Simulation summary

When the B–N complex (BSi–NO) in alpha-quartz silica [P3_221] (charge -1, spin 1/2, about C1 symmetry, nucleus: Si with 4 O at 1.58 to 1.63 Å, 3.71 Å from the atom with the most spin) is calculated with DD-PBE0 on HSE06 geometries (remark: the isotropic part lacks core polarization), the A_iso(²⁹Si) is -2.31 MHz and the A_dip(²⁹Si) (A∥ = A_iso + 2A_dip) is -0.49 MHz.

We ran PBEsol on HSE06 geometries on the Al–Pt complex (AlSi–PtSi) in diamond cubic silicon [Fd-3m] (charge 0, spin 1/2, about C1 symmetry, nucleus: Si with 4 Si at 2.35 to 2.36 Å, 3.78 Å from the atom with the most spin) (remark: the isotropic part lacks core polarization) and found that its A_iso(²⁹Si) is -15.9 MHz and its A_dip(²⁹Si) (A∥ = A_iso + 2A_dip) is -3.37 MHz.

When the F–vacancy complex (FC–VC) in 4H-silicon carbide (4H polytype, charge +2, spin 1/2, on the quasi-cubic site of C and the quasi-cubic site of C, about C1 symmetry, nucleus: Si with 3 C at 1.86 to 1.91 Å and 1 Si at 2.60 Å, 3.2 Å from the atom with the most spin) is calculated with r²SCAN on HSE06 geometries (remark: the isotropic part lacks core polarization), the A_iso(²⁹Si) is -219 MHz and the A_dip(²⁹Si) (A∥ = A_iso + 2A_dip) is -24.0 MHz.

We ran PBEsol on HSE06 geometries on Sb substituting for N (SbN) in beta-silicon nitride (charge -3, spin 1/2, on the N site with 3 Si at a mean 1.74 Å, about C1 symmetry, nucleus: Si with 3 N at 1.82 to 1.84 Å and 1 Si at 2.40 Å, 3.04 Å from the atom with the most spin) (remark: this charge is never the stable one; the isotropic part lacks core polarization) and found that its A_iso(²⁹Si) is -56.3 MHz and its A_dip(²⁹Si) (A∥ = A_iso + 2A_dip) is -8.24 MHz.

When a vacancy of Si in zinc-blende SiGe [F-43m] (an ordered alloy, charge -3, spin 1/2, about C2v symmetry, nucleus: Si with 4 Ge at 2.40 to 2.42 Å, 6.32 Å from the atom with the most spin, mean of 2 alike) is calculated with DD-PBE0 on HSE06 geometries (remark: the isotropic part lacks core polarization), the A_iso(²⁹Si) is -10.7 MHz and the A_dip(²⁹Si) (A∥ = A_iso + 2A_dip) is -2.14 MHz.

We ran DD-PBE0 on HSE06 geometries on a N antisite on the O site (NO) in sinoite (disilicon dinitride oxide) (charge 0, spin 1/2, about Cs symmetry, nucleus: Si with 1 O at 1.62 Å and 3 N at 1.72 Å, 4.17 Å from the atom with the most spin, mean of 2 alike) (remark: the isotropic part lacks core polarization) and found that its A_iso(²⁹Si) is -4.29 MHz and its A_dip(²⁹Si) (A∥ = A_iso + 2A_dip) is -0.62 MHz.